Computed values

- scheelite-type strontium tungstate, free carriers (electrons): r2SCAN + spin-orbit coupling S (900 K, doping 1e+18 cm⁻³) -825 μV/K, S (900 K, doping 1e+19 cm⁻³) -626 μV/K, S (900 K, doping 1e+20 cm⁻³) -428 μV/K, S (900 K, doping 1e+21 cm⁻³) -233 μV/K
- HgCdS<sub>2</sub> in Pmn2<sub>1</sub>, hole transport: HSE06 + spin-orbit coupling S (900 K, doping 1e+18 cm⁻³) 706 μV/K, S (900 K, doping 1e+19 cm⁻³) 510 μV/K, S (900 K, doping 1e+20 cm⁻³) 317 μV/K, S (900 K, doping 1e+21 cm⁻³) 143 μV/K
- Ca<sub>2</sub>MgWN<sub>4</sub> in Pmn2<sub>1</sub>, free carriers (electrons): r2SCAN + spin-orbit coupling S (900 K, doping 1e+18 cm⁻³) -740 μV/K, S (900 K, doping 1e+19 cm⁻³) -542 μV/K, S (900 K, doping 1e+20 cm⁻³) -345 μV/K, S (900 K, doping 1e+21 cm⁻³) -157 μV/K
- GaAlS<sub>3</sub> in Cc, hole transport: HSE06 + spin-orbit coupling S (900 K, doping 1e+18 cm⁻³) 754 μV/K, S (900 K, doping 1e+19 cm⁻³) 556 μV/K, S (900 K, doping 1e+20 cm⁻³) 358 μV/K, S (900 K, doping 1e+21 cm⁻³) 164 μV/K
- Na<sub>6</sub>WP<sub>4</sub> in P6<sub>3</sub>mc, hole transport: HSE06 + spin-orbit coupling S (900 K, doping 1e+18 cm⁻³) 806 μV/K, S (900 K, doping 1e+19 cm⁻³) 608 μV/K, S (900 K, doping 1e+20 cm⁻³) 410 μV/K, S (900 K, doping 1e+21 cm⁻³) 215 μV/K
- Ca<sub>2</sub>ZnF<sub>6</sub> in P2<sub>1</sub>/c, free carriers (electrons): r2SCAN + spin-orbit coupling S (900 K, doping 1e+18 cm⁻³) -567 μV/K, S (900 K, doping 1e+19 cm⁻³) -370 μV/K, S (900 K, doping 1e+20 cm⁻³) -183 μV/K
- barium trimolybdate (BaMo<sub>3</sub>O<sub>10</sub>) in P2<sub>1</sub>/c, hole transport: r2SCAN + spin-orbit coupling (remark: The holes are so heavy that they may hop rather than move in bands, which the calculation assumes) S (900 K, doping 1e+18 cm⁻³) 850 μV/K, S (900 K, doping 1e+19 cm⁻³) 651 μV/K, S (900 K, doping 1e+20 cm⁻³) 453 μV/K, S (900 K, doping 1e+21 cm⁻³) 256 μV/K
- CsC<sub>2</sub>N<sub>5</sub> in C2/c, free carriers (electrons): HSE06 + spin-orbit coupling S (900 K, doping 1e+18 cm⁻³) -783 μV/K, S (900 K, doping 1e+19 cm⁻³) -584 μV/K, S (900 K, doping 1e+20 cm⁻³) -386 μV/K, S (900 K, doping 1e+21 cm⁻³) -188 μV/K